[PBEsol on HSE06 geometries] all-amorphous Al2O3-on-SiO2 stack, interstitial H (charge -1; 2.2 Å into the amorphous Al2O3 from the interface; nearest its centre are H at 0.0 Å, Al at 1.7 Å and Al at 1.9 Å) in a stack (remark: atoms' shifts narrowly missed their lab check; one small model of the interface; includes a wider rearrangement of the stack): initial-state O 1s binding-energy shift caused by the defect (one atom 3.4 Å from the defect's centre, the higher in value of 2 sorts there) = -0.29 eV